Simulation summary

Within hybrid DFT (HSE06), a substitutional S at the N dangling-bond site (two Si back-bonds) close to the interface of Si2N2O and Si(001) (0.4 Å into the amorphous Si2N2O from interface 1) (remark: one site in one model) is found to have a net spin moment (charge state 0) of 0.00 μB, a length of the S atom's shortest bond, to Si (charge state 0) of 2.096 Å and an intrinsic atomic orbital (IAO) charge of the S atom (charge state 0) of -0.37 e.

The V_{O}-La_{Hf} associate in hafnon (HfSiO4) (charge 0, spin 1/2, about Cs symmetry, nucleus: Hf with 8 O at 2.09 to 2.27 Å, 3.62 Å from the atom with the most spin) was studied in hybrid DFT (HSE06) (remark: this charge is never the stable one; the isotropic part lacks core polarization), where its principal ¹⁷⁷Hf hyperfine value (smallest in size) equals 22.7 MHz, its principal ¹⁷⁷Hf hyperfine value (middle in size) equals 22.7 MHz and its principal ¹⁷⁷Hf hyperfine value (largest in size) equals 29.0 MHz.

An O atom (bonded to 2 Ga and 1 Zn; 3.74 Å from the defect) at an O vacancy (charge +2; the missing O was bonded to 2 In and 2 Zn; nearest metals In at 2.4 Å, In at 2.4 Å, Zn at 2.6 Å, Zn at 3.4 Å and Zn at 3.5 Å) in amorphous In-Ga-Zn oxide (In:Ga:Zn = 2:1:3) was studied in DFT (r2SCAN) (remark: not checked against measurements; a learned potential made the glass; without the cell's charged background, about 0.2 eV higher per unit of positive charge; with the core hole its sign may differ), where its initial-state O 1s binding-energy shift (relative to its element's mean in the defect-free film) equals -0.10 eV and its initial-state O 1s binding-energy shift (relative to the same atom without the defect) equals 0.16 eV.

Within TASK on r2SCAN+rVV10 geometries, a shorted metal-ferroelectric-metal structure of Pca2_1 Hf0.5Zr0.5O2(001) with W(110) as top and bottom electrodes (8 cation planes thick, ordered alloy, bcc W strained to fit the film, abrupt single-domain model, polarization counted from cubic fluorite, with 1/2 N added for each outermost cation at its top interface, polarized toward the top interface) (remark: not checked against measurements) is found to have a shift of the top interface's electron barrier from the stoichiometric interface's of -0.08 eV.

Within DFT (r2SCAN), the Zr_{Al}-Ge_{Al} associate in alpha-Al2O3 (space group R-3c) (in its lowest form at each charge) (remark: the supercell may bias an open shell's anisotropy; not checked against measurements) is found to have a slope of the formation energy with tensile biaxial strain in the (001) plane (charge -1, Fermi level at the valence band top) of -884 meV/% and a slope of the formation energy with tensile strain under uniaxial stress along [100] (charge -1, Fermi level at the valence band top) of -312 meV/%.

the reaction Ru(chd)(CO)3* → Ru(cyclo[CH2CHCHCHCHCH])(CO)3* + H* on Al-terminated RuAl(100) precovered with 22.3 Ru per nm² (1.61 nm² cell, chd: 1,3-cyclohexadiene) was studied in harmonic transition-state theory on RPBE//rev-vdW-DF2 (remark: the surface itself rearranges; may include the slab's own magnetism; the layer rearranges into a higher form than its reference, and a lower one may exist; an adsorbate's ring lies on the surface, and has nearly left its metal; it may split as it lands; the program warned about an electronic state; the search may have missed a lower arrangement of the layer; may be too fast, as any rise to the separated fragments isn't counted; further bonds break past the saddle), where its log10 of the forward rate constant in s⁻¹ (200 °C) equals 7.9, its log10 of the forward rate constant in s⁻¹ (300 °C) equals 8.8 and its log10 of the forward rate constant in s⁻¹ (400 °C) equals 9.4.

Within HSE06-D3//r2SCAN+rVV10, Zr(NEtMe)4 adsorbed on hydroxylated wurtzite ZnO(0001), with 5.6 bridging OH per nm² (coverage 0.69 per nm², intact) (remark: not checked against measurements; partly dissociated, with a bond stretched by over 18%; the slab has an unscreened polarization field; a bond of the surface opens) is found to have an adsorption energy (negative if bound) of -2.83 eV.

Within r2SCAN-D4//ωB97X-D3(BJ), the gas-phase ligand exchange Ti(CH3)2Cp2 + Zn(C2H5)2 → Ti(C2H5)(CH3)Cp2 + Zn(C2H5)(CH3) (remark: not checked against measurements) is found to have an activation enthalpy at 298 K (from separated reactants, singlet path) of 77.5 kJ/mol.

Within LC-ωPBE-D3(BJ)/SMD//B3LYP-D4, GeH2(SiH3)-H + H2O2 + F⁻ in water, oxidation at the Ge-H bond (cluster model of SiGe) (3 further explicit waters, etchant at 1 mol/L, its parts already together, one-step oxidation) (remark: this method missed its lab check) is found to have a Gibbs energy of the reactant complex relative to the separated reactants (25 °C) of 23.7 kJ/mol, a Gibbs energy of the transition state relative to the separated reactants (Ge-O forms, H-O forms, Ge-H breaks, O-O breaks and H transfer, 25 °C) of 189.6 kJ/mol and a Gibbs energy of the product complex relative to the separated reactants (25 °C) of -347.0 kJ/mol.

A Cr_{La} center in A-type La2O3 (net spin 4 μB at charge -1 and 5 μB at charge -2, in a metastable form at charge -1) was studied in HISS (remark: one charge is never the lowest (negative U); the spin is unsure; such barriers missed their lab check, and real ones can be far lower), where its classical capture barrier from the configuration-coordinate curves (electron capture at charge -1) equals 0.03 eV and its Marcus capture barrier (electron capture at charge -1) equals 0.05 eV.

Within HSE06 on r2SCAN+rVV10 geometries, vacancy-compensated In-doped Zn0.67Mg0.33O in the layered hexagonal phase, kept flat, with 12.5% In and 6.25% vacancies per cation site (stress-free, one quasi-random Zn23Mg16In6O48 cell) (remark: not checked against measurements) is found to have an energy relative to the wurtzite phase of 6.2 meV per formula unit.

The V_{O}-S_{O} associate in monoclinic Ga2O3 (on the O site with 3 Ga neighbours at a mean 1.91 Å and the O site with 4 Ga neighbours at a mean 2.01 Å, net spin 0 μB at charge +2 and 1 μB at charge +1, in a metastable form at charge +1) was studied in hybrid DFT (HSE06) (remark: one charge is never the lowest (negative U)), where its mass-weighted displacement ΔQ between the charge states (+2/+1) equals 2.70 amu^½ Å and its largest displacement of an atom between the charge states (+2/+1) equals 0.15 Å.

A Pt_{i} center in Ge (neutral, 1e20 defects/cm³) was studied in r2SCAN + T-matrix and Boltzmann transport (remark: this method missed its lab check), where its lattice thermal conductivity at 200 K equals 36.6 W/(m K), its lattice thermal conductivity at 400 K equals 22.7 W/(m K) and its lattice thermal conductivity at 600 K equals 16.8 W/(m K).

N on Si's site with added H near the interface of nitrided SiO2 on Si(001) (2.6 Å into the Si from interface 1) was studied in hybrid DFT (HSE06) (remark: one site in one model; the passivant doesn't stay bonded at the defect), where its net spin moment (charge state +2) equals 0.00 μB.

a regular Hf-O bond near the o-Hf0.5Zr0.5O2(100)/a-Al2O3 interface (0.0 Å into the amorphous Al2O3 from interface 1, total charge 0, reaction: among the atoms of Hf-O + H2, a step that breaks Hf-O and H-H and forms Zr-H, Al-H and O-H) was studied in hybrid DFT (HSE06) (remark: one path at one site in one model; a more direct path may be much lower; more than one step, with one saddle converged; not checked against measurements), where its forward barrier equals 1.91 eV and its reverse barrier equals 1.37 eV.

Within LAK on r2SCAN geometries, an H atom (neighbours In at 1.83 Å (which has 4 O), Zn at 1.99 Å (4 O); nearest O at 2.49 and 2.53 Å) at an O vacancy with one H 2.8 Å away (charge -1; as H on metal; the missing O was bonded to 1 In, 1 Ga and 2 Zn; the metals nearest to the vacant site are Ga at 1.5 Å, In at 1.8 Å, Zn at 2.7 Å, Zn at 2.9 Å and Zn at 3.0 Å) in amorphous multicomponent oxide with In, Ga and Zn cations in a mole ratio of 3:1:2 (remark: such values missed their lab check, which had only other elements; a learned potential made the glass; it may ionize in a larger cell; metals trap two of the electrons, and in HSE06 such forms are almost never as stable as charge +1) is found to have a quadrupole coupling C_Q of ²H of 0.042 MHz and a field-gradient asymmetry η of 0.51.

Within r2SCAN+rVV10, a Mo atom (in F4Mo; bonded to 4 F, and to 2 N of the surface) of reacted MoF6 (split into F4Mo (on Al and N) and 2 × F (on Al)) on bare AlN (10-10) substrate (coverage 1.08 per nm²) (remark: other products may be lower) is found to have a shortest bond length Mo-F of 1.83 Å, a longest bond length Mo-F of 2.24 Å, a shortest bond length Mo-N (to the surface) of 1.75 Å, a longest bond length Mo-N (to the surface) of 1.94 Å and a height above the adsorbate-free surface's top heavy atom of 1.3 Å.

Within transition-state theory on rev-vdW-DF2 with r2SCAN+rVV10's prefactor, a single In adatom on bare WC(0001), ending in W (remark: the same calculation in r2SCAN+rVV10 missed its lab check on barriers; only a scale, as the barrier is under 3 kT) is found to have a rate per path of hopping in the easiest direction (25 °C) of 2.8e+11 s⁻¹, a rate per path of hopping in the easiest direction (100 °C) of 4.2e+11 s⁻¹, a rate per path of hopping in the easiest direction (250 °C) of 6.6e+11 s⁻¹ and a rate per path of hopping in the easiest direction (400 °C) of 8.5e+11 s⁻¹.

the elementary step H2O* → OH* + H* on the Si termination of Mo3Si(110) at 17.7 nm⁻² O precoverage (1.35 nm² cell) was studied in optB88-vdW//rev-vdW-DF2 (remark: the same calculation in rev-vdW-DF2 missed its lab check on clean surfaces' barriers; the surface itself rearranges; the layer rearranges into a lower form than its reference; the layer has a lower arrangement that the search missed; the barrier may be far too high, as the path may not begin at the reactant's lowest pose; counts from the reactant's rearranged layer; the top may be too high, as its layer is in a higher form than the reactant's; may include a further rebuilding of the surface; only an estimate, as no saddle converged), where its activation barrier from the adsorbed reactant equals 2.79 eV.

An N atom (in C6H18N3Zr; bonded to 2 C and Zr; one of 2 alike) of the adsorbed product of the step O-H* + Zr(NMe2)4 → O-Zr(NMe2)3* + HNMe2 on surface-hydroxylated m-ZrO2(001) (7.5 OH_br/nm²) (coverage 0.93 per nm²) was studied in HSE06 ΔSCF on r2SCAN+rVV10 geometries (remark: its lab check passed, but had no case like this; the product may have lower forms), where its core-level N 1s binding energy (from the vacuum level of the adsorbate-free surface, calibrated to one measured line) equals 402.41 eV.

interstitial F in the subsurface of Si/Ti-terminated Ti5Si3(0001) (the most weakly bound atom of an adsorbed layer of 4.2 F atoms/nm² (2 per cell), with the others left on the surface, most stable site up to 2.15 Å deep) was studied in r2SCAN+rVV10 on rescaled rev-vdW-DF2 geometries (remark: the same calculation in rev-vdW-DF2 missed its lab check on pure metals; the slab may have a lower magnetic state; run without spin, though it may be magnetic), where its energy relative to F on the surface equals 0.61 eV.

Within r2SCAN-D4//ωB97X-D3(BJ), the gas-phase dissociative ionization e⁻ + HfCl(NMe2) → HfCl + NMe2⁺ (rearranged) + 2 e⁻ (remark: not checked against measurements; the spin-orbit correction may lower a closed shell slightly too much) is found to have a thermochemical threshold energy at 0 K of 10.06 eV.

Within LAK on r2SCAN geometries, a Zn atom (bonded to 3 O; to 4 O without the defect; 2.49 Å from the defect) at an O vacancy (charge 0; the missing O was bonded to 3 In and 1 Zn; nearest metals In at 1.9 Å, In at 2.2 Å, Zn at 2.5 Å, In at 2.6 Å and Ga at 3.2 Å) in amorphous multicomponent oxide with In, Ga and Zn cations in a mole ratio of 4:1:1 (remark: such values missed their lab check; a learned potential made the glass) is found to have a quadrupole coupling C_Q of ⁶⁷Zn of 54.6 MHz.

The reaction Hf-O + NH3 → Hf-NH2 + H-O of one molecule with one Hf-O bond in amorphous phase of Hf2Si2O5N2 (at one 1.96 Å bond picked for a low product, with the attacked Hf bonded to 6 O, and the leaving O to 2 Hf at an angle of 147° to the bond) was studied in rev-vdW-DF2 on r2SCAN+rVV10 geometries (remark: barely checked against measurements; a learned potential made the glass; other bonds change too; probably about 0.2 eV too low, to judge by coupled cluster on molecules; the search is unsure in glasses with a metal; the attacked bond doesn't fully break), where its transition-state energy (relative to the free gas and the empty glass) equals 0.15 eV.